{"formula": "L12 Ni3In", "case": "-1% uniaxial strain along [110]", "xc": "r2SCAN+rVV10", "total magnetic moment per atom [μB per atom]": 0.23}
{"formula": "Pd-Ag compound PdAg", "sg": "#59", "xc": "DFT (PBEsol)", "volume [A^3/atom]": 15.5}
{"formula": "Au-Pd-Sn compound AuPdSn", "sg": "#31", "case": "on the lattice of AuInSn", "xc": "DFT-LDA", "computed band-gap energy [eV]": 0.00}
{"formula": "indium gallium aluminum antimonide In3GaAl2Sb6", "sg": "#25", "xc": "HSE06 hybrid DFT", "computed lowest direct bandgap [eV]": 0.865, "directionally averaged hole effective mass (harmonic mean) [mₑ]": 0.110}
{"formula": "Sr-Ca-Pt compound SrCa3Pt", "sg": "#221", "xc": "DFT (PBEsol)", "formation energy per atom [eV/atom]": -0.42}
{"formula": "strontium scandium niobium oxide Sr2ScNbO6", "sg": "#148", "xc": "mBJ", "computed band-gap energy [eV]": 4.01}
{"formula": "W-Mn-Co-Ga compound W2MnCo3Ga2", "sg": "#107", "xc": "MACE-MPA-0 (machine-learned potential)", "Debye temperature ΘD from the average sound velocity [K]": 379.6}
{"formula": "Sc-Zr-Ti-Co compound Sc3Zr2TiCo6", "sg": "#65", "xc": "DFT-LDA", "near-Fermi-level density of states (DOS, window half-width ≈ 0.4 eV) [states/eV per atom]": 0.935, "highest spin moment of any atom [Bohr magnetons]": 0.001, "DOS spin polarization near EF [%]": 8.70}
{"formula": "La-Co-Sn compound La3CoSn", "sg": "#221", "xc": "r2SCAN meta-GGA", "remark": "without LO-TO splitting", "ω_max(Γ) [cm-1]": 122}
{"formula": "lanthanum aluminum antimonide LaAl2Sb", "sg": "#123", "xc": "MS-B86bl", "computed band-gap energy [eV]": 0.00}
{"formula": "CaGe3S4", "sg": "#6", "case": "+2.4% biaxial strain in the (010) plane, other dimensions held", "xc": "GW (G0W0@r2SCAN)", "computed band-gap energy [eV]": 1.23}
{"formula": "CoAg5", "sg": "Cmmm", "xc": "r2SCAN meta-GGA", "remark": "not the ground state", "near-Fermi-level density of states (DOS, window half-width ≈ 0.2 eV) [states/eV per atom]": 0.295, "highest spin moment of any atom [Bohr magnetons]": 2.018}
{"formula": "CuGe2As3", "sg": "#44", "xc": "DFT (PBEsol)", "computed band-gap energy [eV]": 0.00}
{"formula": "calcium cadmium selenide CaCdSe2", "sg": "#166", "xc": "DFT (PBEsol)", "c33 [GPa]": 90.27, "c44 [GPa]": 27.40, "ν_VRH": 0.302, "polycrystalline longitudinal sound velocity [km s⁻¹]": 4.247, "shear sound speed (polycrystalline) [km s⁻¹]": 2.261, "Debye temperature ΘD from the average sound velocity [K]": 261.2}
{"formula": "potassium sodium calcium hydride KNa2CaH5", "sg": "#71", "xc": "PET-OMat-S (machine-learned potential)", "volume [A^3/atom]": 17.5}
{"formula": "Mg4CuGa", "sg": "I422", "case": "+1.5% biaxial strain in the (100) plane", "xc": "r2SCAN meta-GGA", "near-Fermi-level density of states (DOS, window half-width ≈ 0.2 eV) [states/eV per atom]": 0.334, "average in-plane normal stress (+ tensile, − compressive) [GPa]": 0.787}
{"formula": "In2PbI3Cl3", "sg": "#1", "xc": "DFT (PBEsol)", "formation energy per atom [eV/atom]": -0.87}
{"formula": "Ta-Ag-Zn compound TaAgZn2", "sg": "#99", "xc": "r2SCAN meta-GGA", "volume [A^3/atom]": 15.6}
{"formula": "InPS3Se", "sg": "P1", "xc": "r2SCAN meta-GGA", "volume [A^3/atom]": 26.0}
{"formula": "rubidium potassium oxide RbKO", "sg": "#216", "xc": "PET-OMat-S (machine-learned potential)", "remark": "without LO-TO splitting", "ω_max(Γ) [cm-1]": 183}
{"formula": "BaTa2O6", "sg": "P4/mmm", "xc": "GAM", "volume [A^3/atom]": 14.5}
{"formula": "lithium nitride LiN3", "sg": "#166", "xc": "WC", "volume [A^3/atom]": 11.0}
{"formula": "Nb3MoW2Ru3Ni3", "sg": "#2", "xc": "HSE06 hybrid DFT", "volume [A^3/atom]": 14.1}
{"formula": "Ba2SeH2", "sg": "P-3m1", "xc": "HSE06 hybrid DFT", "Debye temperature ΘD from the average sound velocity [K]": 233.6}
{"formula": "CuAgBr2Cl2", "sg": "#5", "xc": "HSE06+D3(BJ)", "remark": "not the ground state; doubtful: the cell isn't fully relaxed", "computed band-gap energy [eV]": 0.00}
{"formula": "γ-H4NBr", "sg": "#129", "xc": "rVV10", "lowest Γ-point phonon frequency excluding acoustic modes (imaginary reported as negative) [cm-1]": 74.26}
{"formula": "sodium lithium nickel oxide NaLiNi2O4", "sg": "#2", "xc": "BEEF-vdW", "formation energy per atom [eV/atom]": -1.24}
{"formula": "beryllium lead zinc telluride Be2PbZnTe4", "sg": "#156", "xc": "r2SCAN meta-GGA", "directionally averaged hole effective mass (harmonic mean) [mₑ]": 0.411}
{"formula": "BCl3", "sg": "P63/m", "case": "at 1 GPa", "xc": "PBEsol+D3", "lowest Γ-point phonon frequency excluding acoustic modes (imaginary reported as negative) [cm-1]": 61.21}
{"formula": "cadmium zinc oxide CdZn5O6", "sg": "#156", "xc": "PET-OMat-S+D3(BJ) (machine-learned potential)", "volume [A^3/atom]": 12.8}
{"formula": "Ga2AlPAs2", "sg": "#119", "xc": "r2SCAN0", "computed band-gap energy [eV]": 2.90}
{"formula": "CdCN2", "sg": "#166", "case": "-1% biaxial strain in the (0001) plane", "xc": "r2SCAN meta-GGA", "lowest Γ-point phonon frequency excluding acoustic modes (imaginary reported as negative) [cm-1]": 199.3, "mean high-frequency relative permittivity": 4.158, "directionally averaged long-wavelength refractive index": 2.039, "birefringence (ne − no)": 0.656}